DFT results

Within r2SCAN+D4, sulvanite-type TaCu$_{3}$Se$_{4}$ (P$\bar{4}$3m, #215) is found to have a net magnetization of 0.00 μB per atom.
Within PBE, MnP-type PtGe (Pnma, #62) is found to have a net magnetization of 0.00 μB per atom.
Within r2SCAN+rVV10, monoclinic ThYTeBr$_{5}$ (Pm, #6) is found to have a net magnetization of 0.00 μB per atom.
Within r2SCAN, hexagonal HfO$_{2}$ (P$\bar{6}$2m, #189) is found to have a net magnetization of 0.00 μB per atom.
monoclinic Ag$_{3}$RbS$_{2}$ (C2/m, #12) was studied in r2SCAN+rVV10, where its net magnetization equals 0.00 μB per atom.
Cs2Li2GeO4 (P-1) was studied in PBE, where its net magnetization equals 0.00 μB per atom.
ZrTaTe (P4/nmm) was studied in r2SCAN+rVV10, where its net magnetization equals 0.00 μB per atom.
cubic Mg$_{2}$KCsF$_{6}$ (Fm$\bar{3}$m, #225) was studied in HSE06, where its net magnetization equals 0.00 μB per atom.
Within r2SCAN+rVV10, KNbS2 (R-3m) is found to have a net magnetization of 0.00 μB per atom.
triclinic NaKB$_{2}$S$_{4}$ (P$\bar{1}$, #2) was studied in r2SCAN, where its net magnetization equals 0.00 μB per atom.
Within r2SCAN+rVV10, cubic ZrFr$_{2}$As$_{2}$ (Pn$\bar{3}$m, #224) is found to have a net magnetization of 0.00 μB per atom.
Within PBE, cubic IrLa (Fm$\bar{3}$m, #225) is found to have a net magnetization of 0.00 μB per atom.
monoclinic Ru$_{2}$Gd$_{5}$O$_{12}$ (C2/m, #12) was studied in r2SCAN, where its net magnetization equals 0.00 μB per atom.
Within r2SCAN0, cubic MgBa$_{2}$F$_{6}$ (Fm$\bar{3}$m, #225) is found to have a net magnetization of 0.00 μB per atom.
cubic VAlSrBaO$_{6}$ (F$\bar{4}$3m, #216) was studied in r2SCAN, where its net magnetization equals 0.00 μB per atom.
Within PBEsol, tetragonal VTiPb$_{2}$O$_{6}$ (I4mm, #107) is found to have a net magnetization of 0.00 μB per atom.